First-principles data

fluorine–scandium neutral-atom pair in isolation, lowest-energy electronic solution found, head-on encounter, energy as E$_{CM}$ by scalar-relativistic Hartree-Fock (remark: not checked against measurements) => closest-approach distance at 1000 eV 0.377 Å, closest-approach distance at 3000 eV 0.2311 Å
O$_2$ on bare beta-Si$_3$N$_4$(0001), adsorbed without dissociation, 0.67/nm² by r2SCAN+rVV10 (remark: the surface is metastable, as it has a lower form; at best metastable, as a reacted form is lower in r2SCAN+rVV10) => net atoms-in-molecules (Bader) charge on the adsorbate -1.00 e, vacuum-level change caused by the adsorbate 0.14 eV, unsigned net spin moment of the adsorbate by Hirshfeld population analysis 0.00 μB
electron-impact ion-pair formation from gas-phase AlCl₂(OH) giving AlCl(OH)⁺ and Cl⁻ by ωB97M-V//ωB97X-D3(BJ) (remark: not checked against measurements) => reaction threshold energy from thermochemistry at 0 K 8.96 eV
elementary step Ta(CH₃)₃Cl₂* + AlCl₂* → Ta(CH₃)₃Cl* + AlCl₃* on Al-terminated Al₃Ta(110) by harmonic transition-state theory on rev-vdW-DF2 (remark: this method missed its lab check on barriers; an adsorbed state has a lower form, perhaps behind a barrier; the barrier may be too low, as DFT didn't follow the whole path; no saddle, as the path falls straight to the products) => log₁₀(k$_1$/s⁻¹), forward step, per site with θ = 1 for each adsorbed reactant, T = 200 °C 6.7, log₁₀(k$_1$/s⁻¹), forward step, per site with θ = 1 for each adsorbed reactant, T = 300 °C 7.3, log₁₀(k$_1$/s⁻¹), forward step, per site with θ = 1 for each adsorbed reactant, T = 400 °C 7.7
an extra Sb atom in hydrogenated amorphous silicon nitride (SiN:H) with 20% H, mean over cells' lowest sites by HSE06 on r2SCAN geometries (remark: not checked against measurements; the glass is a bond-switching model; the guest binds to a flaw of the glass in some cells) => (3+/2+) triple donor level above the valence band 1.03 eV, (2+/+) double donor level above the valence band 1.34 eV, (+/0) donor level above the valence band 2.12 eV, acceptor ionization energy (0/−) 2.63 eV
adsorbate-free W (110) facet, Si atom (in F3Si; bonded to 3 F, and to W of the surface) of reacted SiF4 (split into F3Si (on W) and F (on W)), adsorbate coverage of 0.88 per nm² by PBEsol ΔSCF on r2SCAN+rVV10 geometries (remark: its lab check passed, but had no case like this; other products may be lower) => Fermi-referenced Si 2p3/2 XPS binding energy calibrated to a single measured peak 101.72 eV
rutile-type TiO$_2$–GeO$_2$ superlattice with (100) interfaces, alternating 5 and 1 cation planes, zero stress, space group P2/m, ideal rutile axes by DFT (PBEsol) (remark: not checked against measurements) => lattice parameter along the a axis 4.573 Å, b-axis length 4.568 Å, c lattice parameter 2.926 Å, V/f.u. 30.56 Å³, maximum lattice angle deviation from 90° 0.2 °
bare (110) face of molybdenum, reaction Mo(CO)6 → Mo(CO)5* + CO* at a full inhibitor layer of 2,2,6,6-tetramethyl-3,5-heptanedione (enol) (bound by Hthd → C11H19O2* + ½ H2; 1.3 per nm²), less one molecule per cell,, 1.54 nm² supercell by optB88-vdW//r2SCAN+rVV10 (remark: not checked against measurements; from a constrained structure, not a true saddle) => transition-state energy relative to the separated reactants -4.45 eV, energy barrier with respect to the adsorbed state 0.05 eV, shift of the transition-state energy by the inhibitor, inhibited less uninhibited surface, each at its best site -0.13 eV
gaseous Ru(PhEt)(chd), name: (1,3-cyclohexadiene)(ethylbenzene)ruthenium by binary-encounter-Bethe (BEB) theory on Hartree-Fock orbitals with an ωB97M-V threshold (remark: not checked against measurements; Hartree-Fock's electronic state may differ from DFT's) => total electron impact ionisation cross-section at 50 eV 36.1 Å², total electron impact ionisation cross-section at 70 eV 38.2 Å², total electron impact ionisation cross-section at 100 eV 37.2 Å², total electron impact ionisation cross-section at 200 eV 29.6 Å², total electron impact ionisation cross-section at 500 eV 17.4 Å², total electron impact ionisation cross-section at 1000 eV 10.5 Å²
P-segregated Mo(110)/TiN(001) coincidence interface, one solute atom per 0.84 nm², with TiN strained -1.9% and -4.1% to fit a 12:10 surface-cell match at 26.2° rotation by r2SCAN meta-GGA (remark: not checked against measurements; an idealized interface, with no sites tried inside the TiN; the fracture surfaces are metastable) => ΔE$_{seg}$ (free surface) for a solute moving from a bulk Mo substitutional site onto the Mo fracture surface, negative if bound -3.77 eV
intermediate in the Rh(SiCl$_3$)(CO)$_2$ + SiCl$_4$ channel of the gas-phase RhCl(CO)$_2$ + Si$_2$Cl$_6$ reaction, S = 0, its only reacting bonds being the original Rh–Cl and the newly formed Rh–Si by ωB97X-D3(BJ) => S$_{rel}$ (298 K, 1 bar, separated reactants as zero) -182.4 J/(mol K), Rh···Cl separation in the additional bonding contact between the reactants 3.14 Å, Mayer bond order of the extra rhodium–chlorine bond connecting the two reactant fragments 0.13, Rh···Si separation in the additional bonding contact between the reactants 2.26 Å, Mayer bond order of the extra rhodium–silicon bond connecting the two reactant fragments 0.96, net charge of the first reactant fragment from Hirshfeld population analysis 0.12 e
dissociative electron capture by gaseous SiOClBr to give SiOBr + Cl⁻ by PBE0-D3(BJ)//ωB97X-D3(BJ) (remark: not checked against measurements) => reaction threshold energy from thermochemistry at 0 K 0.67 eV